Computed values

At the HSE06 level, a neutral vacant Br site (Va_Br) in tetragonal Ba4SbSe2Br (I4/mmm) (32-atom supercell) shows a theoretical widest gap near the Fermi level of 0.876 eV, a theoretical gap between filled and empty levels of 0.876 eV, a net spin moment of the cell of 1 μB and a largest spin moment on one atom of 0.014 μB.
At the HSE06 level, Re at the Si position (Re_Si) in wurtz-stannite Cu2ZnSiS4 (1 out of 4) shows a lattice constant a of 7.408 Å, a lattice constant b of 6.487 Å, a lattice constant c of 6.169 Å, a mean distance from the doped site to its 4 nearest neighbours of 2.249 Å and a change in volume per atom of 1.109 %.
According to DSH, a neutral N vacancy (site 4 of 7) in InGa2Al4N7 (R3m) (42-atom cell) has a theoretical widest gap near the Fermi level of 1.357 eV, a theoretical gap between filled and empty levels of 0.815 eV, a net spin moment of the cell of 1 μB and a largest spin moment on one atom of 0.081 μB.
According to vdW-DF2, Ag at the Au position (Ag_Au) (next to 8 Au and 6 Mg) in monoclinic Mg2Au4Sn (C2/m) (1 out of 24) (remark: doubtful: it includes the strain energy of another functional's geometry) has a substitution energy of -0.09 eV.